Computed values

HSEsol run on Sb2STe2, neutral Sb vacancy (6-fold site) in a sheet, 35-atom cell (remark: doubtful: the k-mesh, or the interpolation on it, may be too coarse) finished: valence band maximum below the vacuum level = 6.28 eV
r2SCAN+D3(BJ) run on wurtzite CdSe(11-20) slab (#186), 10.8 Å film finished: valence band maximum below the vacuum level = 6.05 eV [expt.: CdSe (P63mc): ionisation energy 6.65 eV]
HSE06@PBE run on rutile HfO2(0 0 1) slab, 8.1 Å film finished: valence band maximum below the vacuum level = 6.48 eV
PBE run on B4 Ta1 Zn1 (#47), Ga-for-Zn substitution (GaZn), 1 in 4 finished: cell parameter a = 3.066 Å, b = 3.351 Å, length of lattice vector c = 5.351 Å, avg. dopant–NN distance (12 neighbors) = 2.427 Å, relative change in volume per atom = 0.196 %
PBE run on As1 Ga4 P2 Sb1 (#160) finished: cell parameter a = 4.061 Å, length of lattice vector c = 39.89 Å, density = 4.699 g/cm³, mean distance to the closest neighbouring atom = 2.438 Å, smallest interatomic separation = 2.373 Å
PBEsol run on perovskite KMgF3 (#221) (remark: doubtful) finished: direction-averaged hole mass mh (harmonic mean) = 2.338 m_e
PBE run on Ca1 Co1 Fe1 P2(1 0 0) slab (#119), 3.8 Å film (remark: doubtful) finished: γ_surf = 1.58 J m-2
PBEsol run on Pt2 Y1 Zr1 (#38) finished: average volume per atom = 19.9 Å³ per atom